Calculated properties

Q: What does DFT-r2SCAN give for InGa2AlSbP3 (space group #6)?
A: The average distance from Ga to its 4 nearest neighbors is 2.469 angstrom and the average distance from In to its 4 nearest neighbors is 2.603 angstrom.

Task: estimate the HSE06+D3 result for In2Ga2SSe3 (space group #8).
Answer: average distance from Ga to its 4 nearest neighbors 2.475 angstrom

Q: What does DFT-HSE06 give for Ga3AlP2As2 (space group #8)?
A: The average distance from Ga to its 4 nearest neighbors is 2.419 angstrom.

Task: estimate the DFT-HSE06 result for Al3GaC2O2 (space group #42).
Answer: average distance from Ga to its 4 nearest neighbors 2.040 angstrom

Task: estimate the DFT-r2SCAN result for In2Al2GaP4As (space group #44).
Answer: average distance from Ga to its 4 nearest neighbors 2.406 angstrom

Q: What does DFT-r2SCAN give for CdGa2Se2Te2 (space group #5)?
A: The average distance from Ga to its 4 nearest neighbors is 2.531 angstrom.

Q: What does DFT-r2SCAN give for In3Al2Ga2SbAs6 (space group Cm)?
A: The average distance from Ga to its 4 nearest neighbors is 2.510 angstrom and the average distance from Al to its 4 nearest neighbors is 2.485 angstrom.

Task: estimate the DFT-PBEsol result for Au2Ga2SSe3 (space group #5).
Answer: average distance from Ga to its 4 nearest neighbors 2.411 angstrom

Task: estimate the DFT-PBEsol result for Ba2Al3GaO8 (space group #1).
Answer: average distance from Ga to its 4 nearest neighbors 1.839 angstrom

Q: What does DFT-HSE06 give for InGaPSb (space group #6)?
A: The average distance from Ga to its 4 nearest neighbors is 2.535 angstrom.

Task: estimate the DFT-r2SCAN result for GaBN2 (space group #8).
Answer: average distance from Ga to its 4 nearest neighbors 1.892 angstrom and average distance from B to its 4 nearest neighbors 1.660 angstrom